Computed values

1. TiLa$_{2}$Na$_{3}$S$_{6}$ (space group C2/m): r2SCAN E$_{f}$ -1.90 eV/atom
2. FeP4O11 (space group P21/c): r2SCAN+U E$_{f}$ -2.27 eV/atom
3. GaAg$_{5}$Mg$_{2}$ (space group Pbam): r2SCAN E$_{f}$ -0.12 eV/atom
4. MgAt$_{2}$O$_{6}$ (space group P2$_{1}$): r2SCAN E$_{f}$ -0.99 eV/atom
5. Ti3Pd4Sn2 (space group P-3m1): r2SCAN E$_{f}$ -0.59 eV/atom
6. Au$_{7}$Cu$_{2}$Pd$_{3}$ (space group Fmmm): r2SCAN E$_{f}$ -0.09 eV/atom
7. GaPd$_{5}$Y (space group P4/mmm): r2SCAN E$_{f}$ -0.73 eV/atom
8. Pt$_{3}$RhV$_{2}$ (space group Pmm2): r2SCAN E$_{f}$ -0.55 eV/atom
9. AcRhAs$_{2}$O$_{8}$ (space group C2/m): r2SCAN E$_{f}$ -1.84 eV/atom
10. Ba6Rh2AsBr3 (space group No. 12): r2SCAN+rVV10 E$_{f}$ -1.36 eV/atom
11. PdSnSb (space group F-43m): r2SCAN E$_{f}$ -0.27 eV/atom
12. GaCo$_{6}$La$_{12}$ (space group Im$\bar{3}$): r2SCAN E$_{f}$ -0.06 eV/atom